Simulation summary

According to r2SCAN, polar orthorhombic (Pca21) HfO2 with Mg on 3.12% of the cation sites and compensating vacancies on 1.56% of the O sites (coherently strained (001) film, -1% biaxial, disorder represented by one Hf31MgO63 quasirandom cell, single ferroelectric domain, 1-axis long, 3-axis parallel to the fluorite-referenced polarization) (remark: not checked against measurements) has an elastic constant C44 of 92 GPa, an elastic constant C55 of 92 GPa and an elastic constant C66 of 135 GPa.
According to rev-vdW-DF2, GaCl3 adsorbed on a bare NiAl(110) slab (coverage 1.08 per nm², reacted: split into GaCl2 (on Al and Ni) and Cl (on Al and Ni), 1 Ga-Cl bond opened) (remark: the same calculation in r2SCAN+rVV10 missed its lab check; counts from the monomer, though the vapour can be largely dimers; other products may be lower) has a reactive adsorption energy relative to the gas-phase molecule (negative = exothermic) of -2.03 eV.
According to r2SCAN, the γ-line for a rigid shift of 1/6[11-2] on the (111) plane of ZnSe (space group F-43m, #216) (glide set, n = 10×10²⁰ cm⁻³) has a magnitude of the slip displacement vector of 2.313 Å.
At the r2SCAN level, an O atom (bonded to 4 In; 2.85 Å from the defect) at interstitial H (charge -1; as H on metal; nearest metals In at 1.9 Å, In at 2.2 Å, In at 2.5 Å, In at 3.4 Å and In at 3.6 Å) in amorphous In-Ga-Zn oxide (In:Ga:Zn = 10:1:1) (remark: such values missed their lab check; a learned potential made the glass; usually not the lowest form at this charge; includes a lasting rearrangement of the glass) shows a ¹⁷O C_Q of 2.66 MHz and a quadrupolar asymmetry parameter η_Q of 0.74.
At the ωB97X-D3(BJ) level, gaseous InClBr⁺ (singlet, cation of: bromochloroindium) shows an indium–chlorine distance of 2.199 Å, an indium–bromine distance of 2.323 Å and a θ_Br-In-Cl of 180 deg.
According to rev-vdW-DF2, Ti(cyclo[CCHCHCHCH]) adsorbed on Si-terminated C54-TiSi2(111) precovered with 8.8 Si per nm² (supercell area of 1.36 nm²) (remark: this method missed its lab check on clean surfaces) has a formation energy, ΔE_form, using solid Ti, CH4 gas and H2 gas as references of 3.30 eV and a ΔE_ads relative to the clean surface (positive = weaker adsorption) of -0.66 eV.
According to r2SCAN (VASP), substitutional Te on the Si site at the (111) intrinsic stacking fault in SiC (space group F-43m, #216) (charge state 0) (remark: not checked against measurements; the charge may not stay on the guest; a lower structure may be missing) has a ΔE_seg (site adjacent to the fault plane, nearest position, negative = segregation favored) of 0.717 eV, a ΔE_seg (most favorable site near the fault, negative = segregation favored) of 0.301 eV and a change in the fault energy per 1% of sites (of the Si sites, estimated for a dilute random solution) of 39.5 mJ/m².
At the rev-vdW-DF2 level, Si in place of one Mo atom 1.2 Å below the Si-terminated hexagonal MoSi2(10-11) surface (structural relaxation displaces silicon from the site) (remark: this method missed its lab check on pure metals) shows a substitutional energy of Si at the Mo site (μ_Si and μ_Mo from the pure solids) of 2.23 eV and a solute segregation energy (zero at the corresponding site 4.6 Å deep, negative where this site is more stable) of -1.89 eV.
According to r2SCAN+rVV10, a ferroelectric o-phase (Pca21) Hf0.5Zr0.5O2 (001) layer between two grounded W (110) contacts (8 cation planes thick, ordered alloy, bcc W strained to fit the film, abrupt single-domain model, polarization counted from cubic fluorite, with Al in place of all the outermost cations and 1/2 O removed for each outermost cation at its top interface, polarized toward the top interface, planes counted from the interface that the polarization points away from) (remark: not checked against measurements) has an average Bader charge of the cations in cation plane 7 of 2.67 e and an average Bader charge of the cations in cation plane 8 of 2.13 e.
According to r2SCAN, La2O3 (space group P-3m1, #164) (A-type structure, in tension along [10-10], other stresses relaxed) has a transverse strain along [-12-10] at 15% tensile strain of -6.8 %, a transverse strain along [-12-10] at 17.5% tensile strain of -7.4 %, a transverse strain along [-12-10] at 20% tensile strain of -7.9 %, a transverse strain along [-12-10] at 22.5% tensile strain of -8.0 %, a transverse strain along [-12-10] at 24% tensile strain of -7.9 % and a transverse strain along [-12-10] at 25% tensile strain of -7.8 %.
At the PBE0-D3(BJ) level, the gas-phase reaction Nb(NMe2)5 + NH3 → Nb(NH2)(NMe2)4 + HNMe2 shows an absolute value of the TS imaginary frequency of 1161 1/cm, a TS N-H bond distance (cleaving bond) of 1.239 Å, a TS Nb-N bond distance (cleaving bond) of 2.335 Å, a transition-state N-H bond length (bond being formed) of 1.339 Å and a transition-state Nb-N bond length (bond being formed) of 2.286 Å.
According to HSE06 on r2SCAN geometries, an H atom (neighbours Ga at 1.58 Å (which has 4 O), Zn at 1.75 Å (3 O); nearest O at 2.60 and 2.77 Å) at an O vacancy holding one H (charge +1; as H on metal; the missing O was bonded to 1 Ga and 3 Zn; nearest metals Ga at 1.7 Å, Zn at 1.9 Å, Zn at 2.5 Å, Zn at 2.6 Å and Zn at 3.2 Å) in amorphous In-Ga-Zn oxide (In:Ga:Zn = 1:1:4) (remark: such values missed their lab check, which had only other elements; a learned potential made the glass; includes a lasting rearrangement of the glass) has a ²H quadrupole coupling constant C_Q of 0.098 MHz and a quadrupolar asymmetry parameter η_Q of 0.15.
According to HSE06, a-InGaZnO (In:Ga:Zn = 5:1:3) with one O atom replaced by N (O site originally coordinated by Ga (1.85 Å) and two Zn (1.94, 1.95 Å), E_F at the CBM, referenced to ½N2 and ½O2) (remark: a learned potential made the glass; not checked against measurements, and a related check on crystals missed; a single hole may be bound too weakly; one site in one model) has a defect formation energy E^f[X^q] for q = 0 of 4.37 eV.
According to r2SCAN, wurtzite AlN with 25% Yb on the cation sublattice (no applied stress, one SQS realization with cell contents Al36Yb12N48, uniformly poled (one domain)) (remark: not checked against measurements) has an elastic constant C11 of 302 GPa, an elastic constant C12 of 136 GPa, an elastic constant C13 of 121 GPa, an elastic constant C33 of 261 GPa and an elastic constant C44 of 94 GPa.
At the scalar-relativistic ωB97M-V level, an isolated neutral F–Co atom pair (lowest electronic state found, head-on collision, vs. center-of-mass energy) (remark: not checked against measurements) shows a r_min(E = 1 eV) of 1.312 Å, a r_min(E = 3 eV) of 1.261 Å, a r_min(E = 10 eV) of 1.149 Å, a r_min(E = 30 eV) of 0.988 Å, a r_min(E = 100 eV) of 0.764 Å and a r_min(E = 300 eV) of 0.567 Å.
According to rev-vdW-DF2, adsorbed C2H2 on Ir(211) has a ΔE_ZPE,ads of 0.1 eV, a net atoms-in-molecules (AIM) charge of the adsorbate of -0.33 e, an adsorption-induced work function shift Δφ for a surface area of 1.09 nm² per adsorbate of -0.27 eV and a highest harmonic vibrational frequency of the adsorbate of 2990 1/cm.
According to LAK on r2SCAN geometries, InAs:Sn (F-43m, N_Sn = 5.6×10²⁰ cm⁻³, 3.12% of In sites) (ordered neutral dopants, r2SCAN+rVV10 lattice parameters of the pristine host, spin-orbit coupling neglected) (remark: not checked against measurements) has a band velocity at E_F normalised to the undoped value after correction for band folding by the dopant array of 0.95, a fraction of spectral weight remaining in the unfolded band at the Fermi surface (FS) of 75 %, a Sn-derived fraction of the band at the Fermi level E_F of 6.1 % and a replaced-atom character of the undoped band at the Fermi surface of 1.9 %.
At the PBEsol level, a TiO2/HfO2 superlattice (rutile phase, (110) stacking) (alternating 3 and 1 cation layers, stress-free, space group Pm, axes of the ideal rutile cell with a ≤ b) (remark: not checked against measurements; the rutile cell can't hold a distortion that may lower it; undoped rutile TiO2 comes out much too soft) shows an average polar shift of Ti in the a direction of 0.038 Å, an average Ti polar off-centering along b of 0.038 Å and a polar displacement parallel to c averaged over titanium sites of 0.019 Å.
At the rev-vdW-DF2 level, NH2-covered Al-terminated θ-CuAl2(001) (supercell area of 1.46 nm²) (remark: the surface itself rearranges; may be far too high, as forms that rebuild the surface were set aside) shows a surface work function at 13.0 adsorbates/nm² of 2.60 eV and an average Bader charge per adsorbate at a coverage of 13.0 nm⁻² of -0.85 e.
At the HSE06-D3(BJ)//r2SCAN+rVV10 level, the reaction [C2H3O2]* + Ru(dmpd)2 → dmpd* + [C2H3O2]Ru(dmpd) (Ru(dmpd)2 = bis(2,4-dimethylpentadienyl)ruthenium) at a full inhibitor layer of acetic acid (bound by AcOH + NH2* → C2H3O2* + NH3; 4.3 per nm²), less one molecule per cell, on amorphous Si3N4 with 4.3 NH2 and 4.3 NH per nm² (1.16 nm² cell) (remark: not checked against measurements; from a constrained structure, not a true saddle; its edge-sharing tetrahedra may be unusually reactive; one patch of a glass that a learned potential made; the slab has a lower form) shows an apparent barrier (transition state vs. separated reactants) of 3.86 eV and a transition-state energy relative to the adsorbed state of 4.73 eV.
At the r2SCAN with a full core hole level, an O atom (neighbours Zn at 2.00 Å (which has 4 O), In at 2.03 Å (6 O), In at 2.09 Å (5 O); 3.78 Å from the defect) at an O vacancy (charge 0; the missing O was bonded to 3 In; nearest metals In at 1.9 Å, In at 2.1 Å, In at 2.4 Å, Ga at 3.3 Å and Ga at 3.6 Å) in a-InGaZnO4 at a low density of 4.75 g/cm³ (broadening width 1 eV, energies corrected to reproduce the experimental peak in ZnO) (remark: not checked against measurements; a learned potential made the glass) shows an O K-edge absorption intensity at the top of peak 1 of 3 (as a cross section) of 0.77 Mb, an O K-edge XAS intensity at the top of peak 2 of 3 (as a cross section) of 0.89 Mb and a σ_abs at the 3rd of 3 O K-edge peaks of 0.36 Mb.
According to r2SCAN-D4/SMD//B3LYP-D4 with no outer waters, ligand exchange between [TiO(OH)4]²⁻ and H3PO4 in water (yielding [Ti(PO4)(OH)3(H2O)]²⁻ + H2O) (ligand, in any protonation state: phosphate) (remark: not checked against measurements, and ωB97M-V/SMD's mean absolute error on binding constants is 8.1 log units) has a log10(K_eq) at T = 25 °C of 23.1.
According to r2SCAN with half a core hole, the mean spectrum of 32 random O atoms in a-InZnO (In:Zn = 1:3) (defects: none, broadening: 1 eV, energy calibration: ZnO peak (expt.)) (remark: such values missed their lab check; a learned potential made the glass) has an O K-edge absorption threshold (taken at a cross-section of 0.25 Mb) of 531.63 eV, a spectral centroid E_c of the oxygen K-edge absorption in the range 528 to 548 eV of 538.66 eV and an O K-edge NEXAFS peak energy (sole peak) of 534.7 eV.
According to scalar-relativistic PBE0, an isolated neutral C–Co atom pair (lowest-energy electronic solution found, vs. two non-interacting atoms) (remark: not checked against measurements) has a two-body interaction energy at 0.35 Å separation of 918.2 eV, a two-body interaction energy at 0.4 Å separation of 656.5 eV, a two-body interaction energy at 0.45 Å separation of 475.4 eV, a two-body interaction energy at 0.5 Å separation of 344.3 eV, a two-body interaction energy at 0.6 Å separation of 178.0 eV and a two-body interaction energy at 0.7 Å separation of 91.50 eV.